Simulation summary

Compound	Symmetry	Case	Functional	Remark	Surface energy γ [J m⁻²]	experimental value
TiGeO4(010) surface	#65	16.3 Å film	rigid-ion Morse (force field)	-	1.74	-
wurtzite ZnO(10-10) surface	#186	11.2 Å film	Tersoff (force field)	-	0.59	-
LaNiZn(10-10) surface	#189	18.9 Å film	DFT-PBE	-	1.13	-
TiNbGe4	F222	(110) surface, 6.5 Å film	PET-OMat-S (machine-learned potential)	-	1.29	-
LiPd2Cu(110) surface	#225	10.6 Å film	DFT-PBE	-	1.21	-
tetragonal PtS(101) surface	-	15.3 Å film	DFT-PBE	-	0.75	-
TiIrO4(010) surface	#65	6.4 Å film	MACE-MPA-0 (machine-learned potential)	-	0.57	-
rock-salt PbSe(001) surface	-	9.3 Å film	DFT-PBEsol	doubtful: it includes the strain energy of another functional's geometry	0.29	-
marcasite-type RuSb2(010) surface	-	16.7 Å film	rVV10	doubtful: it includes the strain energy of another functional's geometry	1.28	-
Al2O3	R-3	(11-20) surface, 4.8 Å film	SevenNet-l3i5 (machine-learned potential)	-	1.33	Al2O3 (phase not stated): mean surface energy = 0.905 J/m² (polycrystal)
D022 TiAl3(100) surface	#139	7.7 Å film	DFT-PBE	-	1.81	-
YSc2InN4	I4/mmm	(100) surface, 11.6 Å film	RPBE	doubtful: it includes the strain energy of another functional's geometry	0.75	-